crystal, space group, system, functional, remark, result
"HfO2:Pb (Pca2₁, 9.38% cation-site substitution, 4.69% of O sites vacant for charge balance)", -, "zero stress, single Hf29Pb3O61 SQS, single domain, axis 1 ∥ long axis, axis 3 ∥ P (fluorite reference)", LDA, not checked against measurements, C11 339 GPa; C22 306 GPa; C33 324 GPa; C23 99 GPa; C13 100 GPa; C12 119 GPa
titanium trialuminide (TiAl3), "I4/mmm, no. 139", "La_{Al} defect, lowest-energy inequivalent site, rich limits bounded by the elemental phases or spontaneous vacancy formation, competing compounds not considered", PBEsol on r2SCAN geometries, not checked against measurements, "solution energy of La under Ti-rich conditions, relative to bulk La 1.66 eV; solution energy of La under Al-rich conditions, relative to bulk La 2.20 eV"
am-Ga2O3, -, "Ga atom (bonded to 4 O; 3.18 Å from the defect) at interstitial H (charge -1; as H on metal; nearest metals Ga at 1.6 Å, Ga at 2.2 Å, Ga at 2.5 Å, Ga at 2.6 Å and Ga at 3.2 Å)", HSE06 on r2SCAN geometries, "such values missed their lab check; a learned potential made the glass; usually not the lowest form at this charge; includes a lasting rearrangement of the glass; the sign means little, as η is near 1", NQCC C_Q for Ga-71 -31.4 MHz
dissociation of adsorbed SiF2I2 into SiFI2* and F* on Si-terminated t-MoSi2(112) (tetragonal), -, -, RPBE//rev-vdW-DF2, "the reactant is unbound in this method, so this means little", activation barrier relative to the adsorbed reactant 1.13 eV
the aqueous equilibrium [Co(OH)2(H2O)4] ⇌ [Co(OH)3(H2O)]⁻ + 2 H2O + H⁺, -, -, r2SCAN-D4/SMD//B3LYP-D4 with no outer waters and a literature proton hydration energy, the same calculation in ωB97M-V/SMD missed its lab check; the method's mean absolute error on like measurements is 4.0 log units, acid dissociation constant (pKa) at 25 °C 8.5
PH2(ads) on Pt(111), -, -, optB88-vdW//rev-vdW-DF2, the same calculation in rev-vdW-DF2 missed its lab check, energy of formation from PH3(g) and H2(g) -1.99 eV
amorphous HfO2 with 6.7×10¹⁴ OH/cm², -, "reaction [C6H6N]* + MoCl5 → Cl* + [C6H6N]MoCl4 at a full inhibitor layer of aniline (bound by aniline + OH* → C6H6N* + H2O; 4.2 per nm²), less one molecule per cell,, in-plane cell area 1.19 nm²", r2SCAN+rVV10, one patch of a glass that a learned potential made, Bader charge on the reacting Hf atom in the transition state 2.67 e; Bader charge on the reacting N atom in the transition state -1.34 e; Bader charge on the reacting Mo atom in the transition state 1.89 e; Bader charge on the reacting Cl atom in the transition state -0.67 e
SiH2Cl2 on hydroxylated monoclinic ZrO2(-111) with 4.5 bridging OH per nm², -, "non-dissociative adsorption, θ = 0.75 nm⁻²", RPA@PBEsol//r2SCAN+rVV10, "not checked against measurements; at best metastable, as a reacted form is lower in r2SCAN+rVV10; a bond of the surface opens", "electronic adsorption energy ΔE_ads, exothermic negative -1.49 eV"
non-crystalline In–Ga–Zn oxide with [In]:[Ga]:[Zn] = 4:2:3, -, "O atom (bonded to 3 In; 3.94 Å from the defect) at interstitial H (charge +1; as a hydroxyl; nearest metals Zn at 2.3 Å, In at 2.6 Å, In at 2.6 Å, Zn at 2.6 Å and In at 3.0 Å)", HSE06 on r2SCAN geometries, such values missed their lab check; a learned potential made the glass; the structure isn't a minimum in HSE06; includes a lasting rearrangement of the glass, ¹⁷O quadrupole coupling constant (C_Q) 4.17 MHz
gas-phase dissociative ionization e⁻ + Ta(NtBu)(NEt2) → Ta(NtBu) + NEt2⁺ (rearranged) + 2 e⁻, -, -, B2GP-PLYP-D3(BJ)//ωB97X-D3(BJ), not checked against measurements, thermochemical threshold E_th(0 K) 8.95 eV
melt-quenched amorphous InGaZnO4 (quench rate 3 K/ps), -, "Ga atom (bonded to 5 O; 3.47 Å from the defect) at interstitial H (charge +1; as a hydroxyl; nearest metals Ga at 2.5 Å, Zn at 2.7 Å, Zn at 2.7 Å, In at 2.8 Å and Zn at 2.8 Å)", HSE06 on r2SCAN geometries, such values missed their lab check; a learned potential made the glass, NQCC C_Q for Ga-71 4.7 MHz
the aqueous cleavage of the Si-N bond of Si(NH2)2(OH)-NHSiH3 (a cluster model of silicon nitride) by HO2⁻ (keeping its O-O bond), -, "3 further explicit waters, etchant at 1 mol/L, associative path", ωB97M-V/SMD//B3LYP-D4, this method missed its lab check, "free energy of the pre-reaction complex with respect to the isolated reactants at 25 °C 0.5 kJ/mol; G(TS1) − G(separated reactants) for Si–O formation at 25 °C 45.5 kJ/mol; relative free energy ΔG of the adduct IM1 at 25 °C (separated reactants taken as zero) 0.2 kJ/mol; relative free energy at 25 °C of the adduct formed as the second intermediate, with the sum of the isolated reactants set to zero 33.9 kJ/mol; ΔG(TS3, Si–N cleavage) vs. separated reactants at 25 °C 43.8 kJ/mol; relative free energy of the product complex (PC) at 25 °C, with the sum of the isolated reactants set to zero -8.9 kJ/mol"